First-principles data

When FrLiCm2O4 in Cmcm is calculated with r2SCAN, the nearest neighbours (Li–O) is 1.97 Å, the nearest neighbours (Cm–O) is 2.32 Å and the nearest neighbours (Fr–O) is 3.20 Å. We ran HSE06 on ScNbFe₄ intermetallic in F4̄3m and found that its calculated band gap is 0.00 eV.